Simulation summary

| Formula | Symmetry | System | Method | Electronic density of states near the Fermi level (within about 0.4 eV) [states/eV per atom] |
|---|---|---|---|---|
| tetragonal PtNi3Al4 | I4/mmm | neutral nickel-on-platinum antisite defect, supercell of 32 atoms | DFT (r2SCAN) | 0.418 |